Calculated properties

r²SCAN+D3(BJ) predicts that the (110) surface plane of ScPd6Ga2 in C2/m (7.7 Å film) has a density of electronic states g(E) within roughly 0.2 eV on either side of the Fermi level of 0.489 states/eV per atom. PBEsol gives La2Ni2Ga in C2/c a min. optical phonon freq. at Γ (imag. as negative) of 61.63 cm^-1. PBEsol predicts that the (101) surface plane of Ca4PdAg in P4/mcc (9.5 Å film) has a work function Φ of 2.9 eV. LDA gives the (10-10) surface of Zr6CO2 in P-31m (9.7 Å film) (remark: doubtful: it includes the strain energy of another functional's geometry) a surface energy per unit area of 1.9 J m⁻².